Simulation summary

## FeGa3 [P42/mnm]
PBEsol+DMFT results
largest persistent d-electron local moment in the paramagnet: 0.056 Bohr magnetons
largest instantaneous d-shell magnetic moment: 1.639 Bohr magnetons

## LaFeSi2 [R-3m], (11-20) surface plane, film thickness 7.8 Å
PBEsol+DMFT results
largest persistent d-electron local moment in the paramagnet: 1.563 Bohr magnetons
largest instantaneous d-shell magnetic moment: 2.160 Bohr magnetons
mass enhancement m*/m: 2.308

## Ba4ZrTa2RuO12 [R-3m]
PBEsol+DMFT results
largest persistent d-electron local moment in the paramagnet: 0.032 Bohr magnetons
largest instantaneous d-shell magnetic moment: 1.051 Bohr magnetons

## Hf3FePt12 [P4/mmm]
PBEsol+DMFT results
largest persistent d-electron local moment in the paramagnet: 3.127 Bohr magnetons
largest instantaneous d-shell magnetic moment: 3.226 Bohr magnetons

## rhombohedral perovskite LaCuO3
PBEsol+DMFT results
largest persistent d-electron local moment in the paramagnet: 0.106 Bohr magnetons
largest instantaneous d-shell magnetic moment: 0.941 Bohr magnetons
mass enhancement m*/m: 1.318

## CrRh2Co [I4/mmm], neutral antisite Rh on the Cr sublattice, calculated in a cell of 32 atoms
PBEsol+DMFT results
largest persistent d-electron local moment in the paramagnet: 1.615 Bohr magnetons
largest instantaneous d-shell magnetic moment: 2.643 Bohr magnetons

## RuAg2Zn5 [Fmmm], neutral Ag vacancy defect, calculated in a cell of 32 atoms
PBEsol+DMFT results
largest persistent d-electron local moment in the paramagnet: 0.125 Bohr magnetons
largest instantaneous d-shell magnetic moment: 1.319 Bohr magnetons

## Mg2IrCuO6 [R3]
PBEsol+DMFT results
largest persistent d-electron local moment in the paramagnet: 0.177 Bohr magnetons
largest instantaneous d-shell magnetic moment: 0.885 Bohr magnetons